Computed values

Q: What does HSE06 give for cubic ThHf5N8 in P4332?
A: The computed band gap is 1.99 eV.

Task: estimate the r2SCAN result for Cu3Cd2Al in P4132.
Answer: computed band gap 0.00 eV

Q: What does HSE06 give for In4Se5S in I-4m2?
A: The computed band gap is 1.16 eV.

Q: What does HSE06 give for triclinic ordered ZnIn0.75Ga0.25AsTe in P1?
A: The computed band gap is 1.29 eV.